DFT results

When the aqueous cleavage of the Si-O bond of Si-OH at a corner of the cage Si4O6, whose other corners bear H (a cluster model of SiO2) by water (helped by H3PO4) (associative pathway, 3 additional explicit waters, etchant concentration 1 mol/L) is calculated with ωB97M-V/SMD//B3LYP-D4 (remark: this method missed its lab check; the change with temperature is unreliable; a structure keeps a stray imaginary mode), the Δ‡G at 80 °C (greatest increase from the reactants or any preceding local minimum) is 70.6 kJ mol⁻¹, the log10 of the pseudo-first-order Eyring rate constant per bond in s⁻¹ at 80 °C and 1 mol/L etchant is 2.4, the Δ‡G at 160 °C (greatest increase from the reactants or any preceding local minimum) is 87.7 kJ mol⁻¹ and the log10 of the pseudo-first-order Eyring rate constant per bond in s⁻¹ at 160 °C and 1 mol/L etchant is 2.4.
We ran ωB97M-V/SMD//B3LYP-D4 on the aqueous cleavage of the Si-Si bond of SiF3-SiH2BH3⁻ (a cluster model of boron-doped silicon) by F⁻ (associative pathway, 3 additional explicit waters, etchant concentration 1 mol/L) (remark: this method missed its lab check; the change with temperature is unreliable; continuum solvation is poor at so high a charge; a lower path may exist) and found that its Δ‡G at 80 °C (greatest increase from the reactants or any preceding local minimum) is 144.1 kJ mol⁻¹ and its log10 of the pseudo-first-order Eyring rate constant per bond in s⁻¹ at 80 °C and 1 mol/L etchant is -8.5.
When Si-O bond breaking by HF in the water-solvated Si(CH3)(OH)2-OSiH3 cluster model of a low-permittivity organosilicate (associative pathway, 4 additional explicit waters, etchant concentration 1 mol/L) is calculated with ωB97M-V/SMD//B3LYP-D4 (remark: this method missed its lab check; the change with temperature is unreliable), the Δ‡G at 80 °C (greatest increase from the reactants or any preceding local minimum) is 78.0 kJ mol⁻¹ and the log10 of the pseudo-first-order Eyring rate constant per bond in s⁻¹ at 80 °C and 1 mol/L etchant is 1.3.
We ran ωB97M-V/SMD//B3LYP-D4 on the rupture of the Si–N linkage upon H2PO4⁻ attack on Si(NH2)2(OH)–NH2 (a molecular model of silicon nitride) in aqueous media (associative pathway, 3 additional explicit waters, etchant concentration 1 mol/L) (remark: this method missed its lab check; the change with temperature is unreliable; ωB97M-V's Si-N barriers are far below those from measured etch rates) and found that its Δ‡G at 80 °C (greatest increase from the reactants or any preceding local minimum) is 36.3 kJ mol⁻¹, its log10 of the pseudo-first-order Eyring rate constant per bond in s⁻¹ at 80 °C and 1 mol/L etchant is 7.5, its Δ‡G at 160 °C (greatest increase from the reactants or any preceding local minimum) is 51.6 kJ mol⁻¹ and its log10 of the pseudo-first-order Eyring rate constant per bond in s⁻¹ at 160 °C and 1 mol/L etchant is 6.7.
When Ga–P bond cleavage in Ga(OH)2(H2O)-PH2 (a cluster model of GaP) by H3PO4 in aqueous solution (1 M etchant, 2 more waters treated explicitly, bond from the metal to the incoming group forms first) is calculated with ωB97M-V/SMD//B3LYP-D4 (remark: this method missed its lab check; the change with temperature is unreliable; the metal has fewer neighbors than in many solids, so may react far more easily than its film; the metal may hold too few waters; ωB97M-V's barriers on metals are below measured ones), the Δ‡G at 80 °C (greatest increase from the reactants or any preceding local minimum) is 67.2 kJ mol⁻¹, the log10 of the pseudo-first-order Eyring rate constant per bond in s⁻¹ at 80 °C and 1 mol/L etchant is 2.9, the Δ‡G at 160 °C (greatest increase from the reactants or any preceding local minimum) is 67.9 kJ mol⁻¹ and the log10 of the pseudo-first-order Eyring rate constant per bond in s⁻¹ at 160 °C and 1 mol/L etchant is 4.8.
When Ge–Se bond cleavage in GeH2(OH)-SeGeH3 (a cluster model of GeSe) by HCl in aqueous solution (3 extra explicit H2O, [preassociated etchant] = 1 M, associative mechanism) is calculated with ωB97M-V/SMD//B3LYP-D4 (remark: this method missed its lab check; the change with temperature is unreliable), the Δ‡G at 80 °C (greatest increase from the reactants or any preceding local minimum) is 67.2 kJ mol⁻¹ and the log10 of the Eyring rate constant per bond (s⁻¹) at 80 °C and 1 M preassociated etchant is 2.9.
We ran ωB97M-V/SMD//B3LYP-D4 on Si–F bond cleavage in Si(OH)3-F by OH⁻ in aqueous solution (associative pathway, 6 additional explicit waters, etchant concentration 1 mol/L) (remark: this method missed its lab check; the change with temperature is unreliable) and found that its Δ‡G at 80 °C (greatest increase from the reactants or any preceding local minimum) is 60.4 kJ mol⁻¹ and its log10 of the pseudo-first-order Eyring rate constant per bond in s⁻¹ at 80 °C and 1 mol/L etchant is 3.9.
We ran ωB97M-V/SMD//B3LYP-D4 on Si–Si bond oxidation in Si(OH)3-SiH2F (Si cluster model) by aqueous HO2⁻ (3 extra explicit H2O, [etchant] = 1 M, multistep oxidation pathway) (remark: this method missed its lab check; the change with temperature is unreliable) and found that its Δ‡G at 80 °C (greatest increase from the reactants or any preceding local minimum) is 33.3 kJ mol⁻¹ and its log10 of the pseudo-first-order Eyring rate constant per bond in s⁻¹ at 80 °C and 1 mol/L etchant is 7.9.
When the cleavage of the Hf–O bond by aqueous HF2⁻ in the Hf(OH)3-OHf(OH)3 cluster model of HfO2 (1 M etchant, 3 more waters treated explicitly, bond from the metal to the incoming group forms first) is calculated with ωB97M-V/SMD//B3LYP-D4 (remark: this method missed its lab check; the change with temperature is unreliable; the metal has fewer neighbors than in many solids, so may react far more easily than its film; the metal may hold too few waters; ωB97M-V's barriers on metals are below measured ones; forms with a further bridge, which can be much lower, were left out), the Δ‡G at 80 °C (greatest increase from the reactants or any preceding local minimum) is 60.4 kJ mol⁻¹ and the log10 of the pseudo-first-order Eyring rate constant per bond in s⁻¹ at 80 °C and 1 mol/L etchant is 3.9.
When the aqueous cleavage of the Hf-O bond of Hf(OH)3-OAl(OH)2(H2O) (a cluster model of doped or mixed HfO2) by water (hydrolysis in pure water, 3 additional explicit water molecules) is calculated with ωB97M-V/SMD//B3LYP-D4 (remark: this method missed its lab check; the change with temperature is unreliable; the metal has fewer neighbors than in many solids, so may react far more easily than its film; the metal may hold too few waters; ωB97M-V's barriers on metals are below measured ones; forms with a further bridge, which can be much lower, were left out), the Δ‡G at 80 °C (greatest increase from the reactants or any preceding local minimum) is 57.3 kJ mol⁻¹, the log10 of the per-bond transition state theory rate in s⁻¹ at 80 °C in pure H2O is 4.4, the Δ‡G at 160 °C (greatest increase from the reactants or any preceding local minimum) is 60.7 kJ mol⁻¹ and the log10 of the per-bond transition state theory rate in s⁻¹ at 160 °C in pure H2O is 5.6.
We ran ωB97M-V/SMD//B3LYP-D4 on the aqueous cleavage of the Zn-O bond of Zn(OH)(H2O)2-OSn(OH)3 (a cluster model of an oxide of In, Ga, Zn or Sn, such as IGZO or ITO) by H2O2 (keeping its O-O bond) (1 M etchant, 3 more waters treated explicitly, bond from the metal to the incoming group forms first) (remark: this method missed its lab check; the change with temperature is unreliable; the metal has fewer neighbors than in many solids, so may react far more easily than its film; the metal may hold too few waters; ωB97M-V's barriers on metals are below measured ones; forms with a further bridge, which can be much lower, were left out) and found that its Δ‡G at 80 °C (greatest increase from the reactants or any preceding local minimum) is 35.5 kJ mol⁻¹ and its log10 of the pseudo-first-order Eyring rate constant per bond in s⁻¹ at 80 °C and 1 mol/L etchant is 7.6.
When the aqueous cleavage of the Si-Si bond of SiH(OH)2-SiH3 (a cluster model of silicon) by F⁻ with NH4⁺ (3 further explicit waters, etchant at 1 mol/L, its parts already together, associative path) is calculated with ωB97M-V/SMD//B3LYP-D4 (remark: this method missed its lab check; the change with temperature is unreliable), the Δ‡G at 80 °C (greatest increase from the reactants or any preceding local minimum) is 55.7 kJ mol⁻¹ and the log10 of the Eyring rate constant per bond (s⁻¹) at 80 °C and 1 M preassociated etchant is 4.6.
When H3PO4-facilitated water attack on cluster-modeled SiGe (Si(GeH3)3-GeH3) with Si-Ge bond rupture in an aqueous medium (1 M etchant, +3 explicit H2O, direct reaction, no adduct formed) is calculated with ωB97M-V/SMD//B3LYP-D4 (remark: this method missed its lab check; the change with temperature is unreliable; rough, as its top isn't a saddle; ωB97M-V's barriers for Ge and SiGe are far above those from measured etch rates), the Δ‡G at 80 °C (greatest increase from the reactants or any preceding local minimum) is 150.1 kJ mol⁻¹, the log10 of the pseudo-first-order Eyring rate constant per bond in s⁻¹ at 80 °C and 1 mol/L etchant is -9.3, the Δ‡G at 160 °C (greatest increase from the reactants or any preceding local minimum) is 165.9 kJ mol⁻¹ and the log10 of the pseudo-first-order Eyring rate constant per bond in s⁻¹ at 160 °C and 1 mol/L etchant is -7.1.
When acidic Ta–O hydrolysis (cluster: TaO(OH)2-OTaO(OH)2, model for: Ta2O5, etchant: aq. H3O⁺) (hydrolysis reaction, 6 additional explicit waters, etchant concentration 1 mol/L) is calculated with ωB97M-V/SMD//B3LYP-D4 (remark: this method missed its lab check; the change with temperature is unreliable; the metal has fewer neighbors than in many solids, so may react far more easily than its film; the metal may hold too few waters; ωB97M-V's barriers on metals are below measured ones; forms with a further bridge, which can be much lower, were left out), the Δ‡G at 80 °C (greatest increase from the reactants or any preceding local minimum) is 66.2 kJ mol⁻¹, the log10 of the pseudo-first-order Eyring rate constant per bond in s⁻¹ at 80 °C and 1 mol/L etchant is 3.1, the Δ‡G at 160 °C (greatest increase from the reactants or any preceding local minimum) is 66.7 kJ mol⁻¹ and the log10 of the pseudo-first-order Eyring rate constant per bond in s⁻¹ at 160 °C and 1 mol/L etchant is 4.9.
When H3PO4-assisted hydrolysis of the Si–H bond of the silicon cluster model Si(SiH3)F2-H in aqueous solution (associative pathway, 3 additional explicit waters, etchant concentration 1 mol/L) is calculated with ωB97M-V/SMD//B3LYP-D4 (remark: this method missed its lab check; the change with temperature is unreliable), the Δ‡G at 80 °C (greatest increase from the reactants or any preceding local minimum) is 82.1 kJ mol⁻¹, the log10 of the pseudo-first-order Eyring rate constant per bond in s⁻¹ at 80 °C and 1 mol/L etchant is 0.7, the Δ‡G at 160 °C (greatest increase from the reactants or any preceding local minimum) is 96.9 kJ mol⁻¹ and the log10 of the pseudo-first-order Eyring rate constant per bond in s⁻¹ at 160 °C and 1 mol/L etchant is 1.3.
When In-O cleavage by H3PO4(aq) in a model of In silicate (cluster: [In(OH)3-OSi(OH)3]⁻) (1 M etchant, 3 more waters treated explicitly, bond from the metal to the incoming group forms first) is calculated with ωB97M-V/SMD//B3LYP-D4 (remark: this method missed its lab check; the change with temperature is unreliable; a structure keeps a stray imaginary mode; the metal has fewer neighbors than in many solids, so may react far more easily than its film; the metal may hold too few waters; ωB97M-V's barriers on metals are below measured ones; forms with a further bridge, which can be much lower, were left out), the Δ‡G at 80 °C (greatest increase from the reactants or any preceding local minimum) is 41.7 kJ mol⁻¹ and the Δ‡G at 160 °C (greatest increase from the reactants or any preceding local minimum) is 43.4 kJ mol⁻¹.
We ran ωB97M-V/SMD//B3LYP-D4 on the aqueous-phase hydrolysis of the In-O linkage by water in the In(OH)2(H2O)-OIn(OH)2(H2O) cluster representing In2O3 (hydrolysis in pure water, 3 additional explicit water molecules) (remark: this method missed its lab check; the change with temperature is unreliable; the metal has fewer neighbors than in many solids, so may react far more easily than its film; the metal may hold too few waters; ωB97M-V's barriers on metals are below measured ones; forms with a further bridge, which can be much lower, were left out) and found that its Δ‡G at 80 °C (greatest increase from the reactants or any preceding local minimum) is 32.9 kJ mol⁻¹, its log10 of the per-bond transition state theory rate in s⁻¹ at 80 °C in pure H2O is 8.0, its Δ‡G at 160 °C (greatest increase from the reactants or any preceding local minimum) is 34.9 kJ mol⁻¹ and its log10 of the per-bond transition state theory rate in s⁻¹ at 160 °C in pure H2O is 8.7.
When OH⁻ attack on the Si-O bond of the SiF3-OAl(OH)3⁻ cluster, a model of Al silicate, in water (associative pathway, 3 additional explicit waters, etchant concentration 1 mol/L) is calculated with ωB97M-V/SMD//B3LYP-D4 (remark: this method missed its lab check; the change with temperature is unreliable; continuum solvation is poor at so high a charge; the metal has fewer neighbors than in many solids, so may react far more easily than its film; the metal may hold too few waters; forms with a further bridge, which can be much lower, were left out), the Δ‡G at 80 °C (greatest increase from the reactants or any preceding local minimum) is 67.6 kJ mol⁻¹ and the log10 of the pseudo-first-order Eyring rate constant per bond in s⁻¹ at 80 °C and 1 mol/L etchant is 2.9.
When the breaking of the Si-O bond in Si(OH)F2-OH with HF2⁻ as the aqueous etching species (associative pathway, 3 additional explicit waters, etchant concentration 1 mol/L) is calculated with ωB97M-V/SMD//B3LYP-D4 (remark: this method missed its lab check; the change with temperature is unreliable), the Δ‡G at 80 °C (greatest increase from the reactants or any preceding local minimum) is 31.5 kJ mol⁻¹ and the log10 of the pseudo-first-order Eyring rate constant per bond in s⁻¹ at 80 °C and 1 mol/L etchant is 8.2.
We ran ωB97M-V/SMD//B3LYP-D4 on the aqueous wet-etch step in which water breaks the Si-F bond of the post-halogen-etch silicon model cluster Si(SiH3)3-F (4 additional explicit water molecules, pure water, associative mechanism) (remark: this method missed its lab check; the change with temperature is unreliable) and found that its Δ‡G at 80 °C (greatest increase from the reactants or any preceding local minimum) is 84.9 kJ mol⁻¹, its log10 of the per-bond transition state theory rate in s⁻¹ at 80 °C in pure H2O is 0.3, its Δ‡G at 160 °C (greatest increase from the reactants or any preceding local minimum) is 100.9 kJ mol⁻¹ and its log10 of the per-bond transition state theory rate in s⁻¹ at 160 °C in pure H2O is 0.8.
We ran ωB97M-V/SMD//B3LYP-D4 on SiH2(GeH3)-H + H2O2 + F⁻ in water, oxidation at the Si-H bond (cluster model of SiGe) (stepwise oxidation by 1 molar preassociated etchant with 3 added explicit waters) (remark: this method missed its lab check; the change with temperature is unreliable) and found that its Δ‡G at 80 °C (greatest increase from the reactants or any preceding local minimum) is 139.3 kJ mol⁻¹ and its log10 of the Eyring rate constant per bond (s⁻¹) at 80 °C and 1 M preassociated etchant is -7.7.
We ran ωB97M-V/SMD//B3LYP-D4 on the aqueous cleavage of the Si-N bond of Si(OPO(OH)2)(OH)2-NHSiH3 (a cluster model of nitride in phosphoric acid) by H3PO4 with H3O⁺ (3 extra explicit H2O, [preassociated etchant] = 1 M, associative mechanism) (remark: this method missed its lab check; the change with temperature is unreliable; ωB97M-V's Si-N barriers are far below those from measured etch rates) and found that its Δ‡G at 80 °C (greatest increase from the reactants or any preceding local minimum) is 28.6 kJ mol⁻¹, its log10 of the Eyring rate constant per bond (s⁻¹) at 80 °C and 1 M preassociated etchant is 8.6, its Δ‡G at 160 °C (greatest increase from the reactants or any preceding local minimum) is 46.3 kJ mol⁻¹ and its log10 of the Eyring rate constant per bond (s⁻¹) at 160 °C and 1 M preassociated etchant is 7.4.
We ran ωB97M-V/SMD//B3LYP-D4 on the aqueous oxidation of the Ge-Ge bond of GeH3-GeH3 (a cluster model of germanium) by H2O2 with F⁻ (extra explicit H2O: 3, etchant: 1 M and preassociated, oxidation: single-step) (remark: this method missed its lab check; the change with temperature is unreliable; ωB97M-V's barriers for Ge and SiGe are far above those from measured etch rates) and found that its Δ‡G at 80 °C (greatest increase from the reactants or any preceding local minimum) is 173.7 kJ mol⁻¹ and its log10 of the Eyring rate constant per bond (s⁻¹) at 80 °C and 1 M preassociated etchant is -12.8.
We ran ωB97M-V/SMD//B3LYP-D4 on the splitting of the silicon model compound Si(SiH3)(OH)2-SiH3 at the Si-Si bond by the F⁻ anion in water (no extra explicit waters, [etchant] = 1 mol/L, by an associative mechanism) (remark: this method missed its lab check; the change with temperature is unreliable; with so few waters the barrier may be far off) and found that its Δ‡G at 80 °C (greatest increase from the reactants or any preceding local minimum) is 15.3 kJ mol⁻¹ and its log10 of the pseudo-first-order Eyring rate constant per bond in s⁻¹ at 80 °C and 1 mol/L etchant is 10.6.